When substitutional Cu on the Ge site in cristobalite-like GeSe2 [I-42d] is calculated with DD-RSH-CAM, the distance from the Cu atom to its nearest neighbour, Se (charge +3) is 2.47 Å, the displacement of the Cu atom from the lattice site (charge +3) is 2.46 Å, the distance from the Cu atom to its nearest neighbour, Se (charge +2) is 2.39 Å, the displacement of the Cu atom from the lattice site (charge +2) is 1.90 Å, the distance from the Cu atom to its nearest neighbour, Se (charge 0) is 2.31 Å and the displacement of the Cu atom from the lattice site (charge 0) is 1.12 Å.